Calculated properties

According to r2SCAN with spin–orbit coupling, holes in GeSiS$_3$ (space group P2$_1$/c) has a Seebeck coefficient (1e+18 cm⁻³ doping, 600 K) of 725 μV K⁻¹, a Seebeck coefficient (1e+19 cm⁻³ doping, 600 K) of 526 μV K⁻¹, a Seebeck coefficient (1e+20 cm⁻³ doping, 600 K) of 328 μV K⁻¹ and a Seebeck coefficient (1e+21 cm⁻³ doping, 600 K) of 131 μV K⁻¹.

According to r2SCAN with spin–orbit coupling, holes in PN2H (space group P212121) has a maximum power factor divided by relaxation time at room temperature of 5.1 ×10¹⁰ W/(m K² s), a maximum power factor divided by relaxation time at 600 K of 13 ×10¹⁰ W/(m K² s) and a maximum power factor divided by relaxation time at 900 K of 23 ×10¹⁰ W/(m K² s).